DFT results

tetragonal Cu2AgSbSe4 (space group I-42m), point defect Au_Ag, substitution level 1/4 by r2SCAN+SOC => DOS near EF (about ±0.4 eV) 0.250 states/eV per atom
Ag5Al (space group P4/mmm), neutral Al-on-Ag antisite (site 3 of 3), 24-atom cell by rVV10 => DOS near EF (about ±0.4 eV) 0.261 states/eV per atom
cubic AlCuAgSc (space group F-43m) by GGA-PBEsol => DOS near EF (about ±0.4 eV) 0.404 states/eV per atom
tetragonal CuBaN (space group P4_2/mmc), neutral point defect v_N, 24-atom supercell by GGA-PBEsol => DOS near EF (about ±0.4 eV) 0.312 states/eV per atom
cubic Rh7Yb4Sb6 (space group Im-3m) by AM05 => DOS near EF (about ±0.4 eV) 0.409 states/eV per atom
triclinic Al2GaCu8 (space group P-1), point defect Au_Cu (site 3 of 4), substitution level 1/24 by r²SCAN => DOS near EF (about ±0.4 eV) 0.252 states/eV per atom
tetragonal MoNb2Hf (space group P4/mmm), point defect Pb_Nb, substitution level 1/16 by HSE12s => DOS near EF (about ±0.4 eV) 0.901 states/eV per atom
cubic CdYb (space group Pm-3m), point defect Sn_Cd, substitution level 1/16 by r²SCAN (remark: doubtful) => DOS near EF (about ±0.4 eV) 5.482 states/eV per atom